First-principles data

Crystal	Symmetry	Functional	Remark	Result
rubidium rhodium telluride (RbRhTe2)	P-3m1	DFT-PBEsol	-	hole mass (harmonic mean over directions) 0.574 m_e; shear modulus (Hill average) 25.04 GPa; Young's modulus (Hill average) 63.65 GPa; elastic constant C11 93.40 GPa; elastic constant C12 33.66 GPa
potassium strontium bismuth bromide (KSrBiBr6)	P312	DFT-r2SCAN	doubtful	hole mass (harmonic mean over directions) 4.006 m_e